Computed values

Q: What does harmonic transition-state theory on r2SCAN+rVV10//rev-vdW-DF2 give for RuHF4* dissociation to RuF4* + H* at the (0001) surface of ruthenium (remark: the same calculation in rev-vdW-DF2 missed its lab check on barriers; further bonds break past the saddle)?
A: The log₁₀ of the forward rate constant k_f (s⁻¹) at 200 °C is 11.8, the log₁₀ of the forward rate constant k_f (s⁻¹) at 300 °C is 12.1, the log₁₀ of the forward rate constant k_f (s⁻¹) at 400 °C is 12.3 and the base-10 logarithm of the per-site reverse rate constant in s⁻¹ at 300 °C and unit coverages is 7.6.

Q: What does r2SCAN+rVV10 give for C2H6 adsorbed on hydroxylated monoclinic ZrO2(-111), with 4.5 bridging OH per nm² (coverage 0.75 per nm², intact)?
A: The adsorbate charge state from Bader charge analysis (net charge, electron gain negative) is -0.01 e and the vacuum energy level shift on adsorption is -0.12 eV.

Task: estimate the DFT-HSE06 result for interstitial Ta in diamond cubic Si (space group Fd-3m) (charge 0, spin 1/2, about C3v symmetry, nucleus: Si with 4 Si at 2.35 to 2.48 Å and 1 Ta at 2.73 Å, 2.73 Å from the atom with the most spin, mean of 3 alike) (remark: sensitive to the k-mesh; the isotropic part lacks core polarization).
Answer: smallest-magnitude principal value of the ²⁹Si hyperfine tensor 1.28 MHz, intermediate-magnitude principal value of the ²⁹Si hyperfine tensor 1.77 MHz and silicon-29 hyperfine interaction along the principal axis of strongest coupling -26.7 MHz

Q: What does transition-state theory on optB88-vdW//r2SCAN+rVV10 give for the reaction Hf(NMe2)4 → Hf(NMe2)3* + NMe2* (Hf(NMe2)4 = tetrakis(dimethylamido)hafnium) at a full inhibitor layer of 3-hexyne (bound by hexyne → C6H9* + ½ H2; 2.7 per nm²), less one molecule per cell, on pristine Cu(111) (supercell area 1.48 nm², p_gas = 10 Pa) (remark: not checked against measurements; an unconfirmed saddle; the inhibitors move aside, over an unknown barrier; with estimated vibrations)?
A: The base-10 logarithm of the unimolecular rate constant from the adsorbed state in s⁻¹ at 250 °C is -8.4.

Task: estimate the B2GP-PLYP-D3(BJ)//ωB97X-D3(BJ) result for the splitting of a free NbOF2 molecule into neutral NbF2 and O fragments (remark: not checked against measurements).
Answer: ΔE_diss(0 K) 7.39 eV

Task: estimate the B2GP-PLYP-D3(BJ)//ωB97X-D3(BJ) result for the gas-phase ion-pair formation e⁻ + 1-C4H8 → allyl⁺ + CH3⁻ + e⁻ (parent molecule: 1-butene, allyl: allyl radical) (remark: not checked against measurements).
Answer: 0 K thermochemical limit for the reaction 11.11 eV

Task: estimate the ωB97M-V/SMD//B3LYP-D4 result for the first intermediate in the aqueous cleavage of the B-O bond of B(OH)F-OSi(OH)3 (a cluster model of borosilicate glass) by water (3 further explicit waters, in pure water, associative path; at this point: adduct).
Answer: B-O Wiberg bond order (bond to the leaving group) 0.82, IAO-derived charge of the boron center 0.97 e and IAO charge q(O) of the leaving atom -0.90 e

Task: estimate the optB88-vdW//r2SCAN+rVV10 result for the reaction [C2H5O]* + MoO2Cl2 → Cl* + [C2H5O]MoO2Cl at a full inhibitor layer of ethanol (bound by EtOH → C2H5O* + ½ H2; 5.4 per nm²) on pristine Co(0001) (supercell area of 1.47 nm²) (remark: not checked against measurements; the top may be a constrained point on the way into the layer).
Answer: transition-state energy referenced to the reactants at infinite separation -0.30 eV

Q: What does DFT-r2SCAN give for a Zn atom (bonded to 3 O; to 4 O without the defect; 1.62 Å from the defect) at an O vacancy (charge 0; the missing O was bonded to 1 In, 1 Ga and 1 Zn; nearest metals Zn at 1.6 Å, Ga at 1.9 Å, In at 1.9 Å, Ga at 2.6 Å and Ga at 3.0 Å) in amorphous InGaZnO4 (remark: such values missed their lab check; a learned potential made the glass)?
A: The nuclear quadrupole coupling constant C_Q of ⁶⁷Zn is 14.0 MHz and the quadrupole asymmetry parameter η is 0.37.

Q: What does r2SCAN + dilute-defect thermodynamics give for the rhodium silicide Rh2Si (space group Pnma, #62) (Rh excess of 0.2 at.%) (remark: this method missed its lab check on diffusion in compounds; a lower path may exist)?
A: The effective activation energy for diffusion along a via the Rh antisite-vacancy pair at 300 °C (formation + migration) is 2.97 eV and the total effective activation energy along a for diffusion by vacancy pairs (divacancies) at 300 °C, formation plus migration is 3.58 eV.

Q: What does B2GP-PLYP-D3(BJ)//ωB97X-D3(BJ) give for the gas-phase dissociative ionization e⁻ + In(O)H → InH + O⁺ + 2 e⁻ (remark: not checked against measurements)?
A: The 0 K thermochemical limit for the reaction is 17.08 eV.

Task: estimate the RPBE//rev-vdW-DF2 result for the reaction Al(C2H5)3* → Al(C2H5)2* + C2H5* on Al-terminated RuAl(100) precovered with 1.9 tmm per nm² (1.07 nm² cell, tmm: trimethylenemethane) (remark: the barrier may be too high, as the path starts above the reactants' lowest state).
Answer: E_TS relative to the gas-phase reactant 1.35 eV and E_TS(covered) − E_TS(clean), both relative to the gas phase 0.95 eV

Q: What does HSE06 on r2SCAN+rVV10 geometries give for ZB AlN containing 8.33% indium (cation basis) (zero pressure, one Al44In4N48 SQS) (remark: not checked against measurements)?
A: The VBO vs. wurtzite phase, anion-site alignment is -0.16 eV and the CBM relative to wurtzite CBM (aligned at the anions) is -0.38 eV.

Q: What does harmonic transition-state theory on RPBE//rev-vdW-DF2 give for the reaction Rh(cod)(Cp)* → Rh(cod)* + (Cp)* on Rh(111) precovered with 5.1 H per nm² (1.57 nm² cell, cod: 1,5-cyclooctadiene) (remark: the path may rise further; any barrier to entering the layer is left out; only an estimate, as no saddle converged; may be too fast, as any rise to the separated fragments isn't counted)?
A: The common logarithm of the reaction probability per surface collision from the gas phase at 300 °C, layer blocking not included is -15.8.

Task: estimate the BEEF-vdW on rev-vdW-DF2 geometries result for an ordered monolayer of the alkene C4H8 (Ge-H* + R-CH=CH2 → Ge-CH2CH2R*, R = ethyl) on Ge(100)-(2×1), with one H on each dimer atom (3.13 molecules per nm², 1 per cell) (remark: not checked against measurements).
Answer: monolayer formation energy per molecule from the uncoated substrate and the vapor (negative values favorable) -1.24 eV

Task: estimate the B3LYP-D4/C-PCM result for HF attack on cluster-modeled low-k organosilicate (Si(CH3)3-OSiH3) in water with Si-O bond rupture (3 extra explicit H2O, [etchant] = 1 M, associative pathway) (remark: this method missed its lab check).
Answer: Gibbs energy change at 25 °C on going from the structure at the foot of the ωB97M-V barrier to the one at its top 120.2 kJ/mol